First-principles data

Q: What does transition-state theory on HSE06-D3(BJ)//r²SCAN+rVV10 give for the reaction Si-H* + HfCl4 → Si-HfCl3* + HCl (ligand exchange on a hydrogen-ended surface) on Si0.5Ge0.5(100)-(2×1), with one H on each dimer atom (1.22 nm² cell) (remark: not checked against measurements; one random arrangement of the alloy; the products lie above the transition state)?
A: The log10 k (s⁻¹) for barrier crossing from the adsorbed state, 300 °C is -0.4 and the log10 k (s⁻¹) for barrier crossing from the adsorbed state, 400 °C is 1.7.

Q: What does transition-state theory on HSE06-D3(BJ)//r²SCAN+rVV10 give for the reaction Ge2H6(g) + H* → GeH3* + GeH4(g) (exchange with a surface group; the molecule's Ge atom gives one of its own H atoms to the leaving group, and takes the surface's) at a surface Si atom on H/Si(001)-(2×1) (2.36 nm² slab cell) (remark: not checked against measurements; a lower path may exist)?
A: The log10 k (s⁻¹) for barrier crossing from the adsorbed state, 800 °C is 4.8 and the log10 k (s⁻¹) for barrier crossing from the adsorbed state, 1000 °C is 6.1.

Q: What does transition-state theory on r²SCAN+rVV10 give for the reaction O-SiMe3* + SiH2Cl2 → O-SiH2Cl* + SiMe3Cl (inhibitor's displacement; following O-H* + SiMe3(NMe2) → O-SiMe3* + HNMe2; the grafted Si is bonded to one O of the surface) on α-cristobalite SiO2(101) surface with a single-silanol density of 4.9 nm⁻² (1.63 nm² slab cell) (remark: not checked against measurements)?
A: The log10 k (s⁻¹) for barrier crossing from the adsorbed state, 300 °C is -8.9 and the log10 k (s⁻¹) for barrier crossing from the adsorbed state, 400 °C is -6.1.